At the MS-PBEl level, RuNbZr3 in #160 (remark: doubtful: it includes the strain energy of another functional's geometry) shows a Zr4Ru–Nb4Ru mixing energy (R-3m endmembers as reference) of 7.864 meV atom⁻¹.